Simulation summary

Si/amorphous Ti0.50Si0.50 interface (sample 3) with In in place of Si at site 1 of layer 2 (neighboring atoms: 1 Ti and 4 Si)
functional: a tunnelling model on r2SCAN (VASP, relaxed, spin orbit: False)
log₁₀[ρc/(Ω cm²)]: -8.70

Σ3(111) Ir bicrystal with O inserted at grain-boundary interstitial site 1 (2× supercell)
functional: r2SCAN (our DFT code, on a learned potential's structure)
area-specific resistance (ASR): 0.8573 fΩ m²

Σ11(113) Co grain boundary with N segregated to interstitial site 1
functional: r2SCAN (our DFT code, relaxing)
E_seg per defect: -0.23 eV
EGB: 0.195 J/m²
excess volume Vex: 0.404 angstrom

O2 on Os(0001) with 3/8 ML of preadsorbed O next to the pair
functional: PET-MAD (a learned potential)
O2 dissociation activation energy Ea: 0.00 eV
O2 dissociative adsorption energy E_ads: -5.67 eV